Crystal & Symmetry & System & Theory & Mean atomic volume [Å³/atom] \\
\hline
ZrTi$_2$N$_3$ (zirconium titanium nitride) & No. 164 & P-3m1 order with 33% unlike pairs & vdW-DF-cx & 10 \\
Zr$_2$SiGeO$_8$ & No. 47 & -1.5% biaxial strain in the (010) plane & PET-MAD-S 1.6+D3(BJ) (machine-learned potential) & 11 \\